First-principles data

* Al₃Hf [I4/mmm], freestanding 0.77-nm-diameter nanowire oriented along the [001] direction, Al3Ti-type (D022), 24 atoms per axial period, composition Al₁₈Hf₆, 300 K, transport along the wire: PBEsol on rescaled r2SCAN geometries (remark: not checked against measurements; partly reconstructed from the ideal cut; functionals differ widely on its moments; its moments gain little, and may vanish with more k-points; very sensitive to the Fermi level) Sharvin conductance 3.01 G₀, ballistic conductance normalised to cross-sectional area 0.507 ×10¹⁵ S/m², ballistic conductance per area normalized to the bulk value 1.07, electrical conductivity normalized to the bulk value for the same constant relaxation time 0.447